dibismuth trimolybdenum dodecaoxide (C2/c, monoclinic) was studied in DFT-r2SCAN, where its strongest infrared line equals 571 cm-1, its strongest infrared line's intensity equals 5042 km/mol, its total infrared intensity equals 20763 km/mol and its highest polar longitudinal frequency equals 964 cm-1.
Within DFT-r2SCAN, orthorhombic calcium metagermanate perovskite is found to have a strongest infrared line of 287 cm-1, a strongest infrared line's intensity of 599 km/mol, a total infrared intensity of 4298 km/mol and a highest polar longitudinal frequency of 763 cm-1.
Ag₂HfS₃ (Cmce, orthorhombic) was studied in DFT-r2SCAN, where its strongest infrared line equals 190 cm-1, its strongest infrared line's intensity equals 825 km/mol, its total infrared intensity equals 3021 km/mol and its highest polar longitudinal frequency equals 340 cm-1.
Within r2SCAN+U and HSE06, Ba4FeTaO8 (Cmmm) is found to have a strongest infrared line of 317 cm-1, a strongest infrared line's intensity of 3040 km/mol, a total infrared intensity of 14389 km/mol and a highest polar longitudinal frequency of 637 cm-1.